DFT results

Compound & Space group & Case & Method & Bader charge of In [e] & Magnetic moment of In [μB] & Relaxation volume [Å³] & Shortest In-Ni distance [Å] & Shortest In-Si distance [Å] \\
\hline
Ni3Si & Pm-3m & In on Ni's site & r²SCAN & 0.48 & 0 & 11.0 & 2.51 & 2.67 \\